Q: What does PET-OMat-S (machine-learned potential) give for the (11-20) surface of AuCu3Sn2Bi2 (P3m1) (8.6 Å film)?
A: The E_surf is 0.60 J/m².